Simulation summary

Formula; Space group; Method; Formation energy from the elements [eV atom⁻¹]
rhombohedral Mg4HgS5; R-3m; r²SCAN; -1.32